DFT results

ruthenium [P6<sub>3</sub>/mmc], atomic carbon adsorbed on the (0001) surface, hcp-hollow adsorption of C at the close-packed B ledge (triangular riser), binding to 1 Ru at its foot and 2 in the terrace, line density 1/(8.1 Å), unreconstructed (01-19) vicinal face, terraces of mean width 10.5 Å bounded alternately by A and B ledges by PBEsol (remark: not checked against measurements) -> energy relative to the most stable terrace site 0.29 eV
O-deficient site (V_O) with 2 F added, close to the a-HfO<sub>2</sub>/a-InGaZnO<sub>4</sub> interface, in the amorphous InGaZnO<sub>4</sub>, 0.8 Å away from interface 1 by HSE06 (remark: one site in one model; shallow levels aren't counted; includes a wider rearrangement of the stack) -> thermodynamically stable charge state for all Fermi levels in the gap of amorphous InGaZnO<sub>4</sub> 0.00 e
β-silicon nitride, Re substituting for Si (Re<sub>Si</sub>), net spin moment: 1 μB for charge 0, 0 μB for charge -1 by HISS (remark: this method missed its lab check) -> ε(0/-1) − E<sub>v</sub> 3.97 eV, E<sub>c</sub> − ε(0/-1) 2.65 eV
gas-phase reaction Ge(vinyl)4 → GeH(vinyl)3 + C2H2 by transition-state theory on CCSD(T)//PBE0-D3(BJ) (remark: not checked against measurements; a lower saddle may have been missed) -> common logarithm of the unimolecular rate coefficient in the high-pressure limit (s⁻¹), 200 °C -27.8, common logarithm of the unimolecular rate coefficient in the high-pressure limit (s⁻¹), 300 °C -20.6, common logarithm of the unimolecular rate coefficient in the high-pressure limit (s⁻¹), 400 °C -15.5